When the wet-etch step in which aqueous OH⁻ breaks the Ge-H bond of SiGe (modeled as the cluster GeH(SiH3)(OH)-H) (3 further explicit waters, etchant at 1 mol/L, associative path) is calculated with ωB97M-V/SMD//B3LYP-D4 (remark: this method missed its lab check; rough, as its top isn't a saddle; ωB97M-V's barriers for Ge and SiGe are far above those from measured etch rates), the largest free energy barrier at 25 °C measured from the reactants or any preceding minimum is 99.6 kJ/mol, the common logarithm of the transition-state theory (TST) rate per bond per second in 1 molar etchant at 25 °C is -4.7 and the common logarithm of the per-bond second-order rate constant k2 in L mol⁻¹ s⁻¹ (Eyring theory, 25 °C, infinite dilution) is -4.7.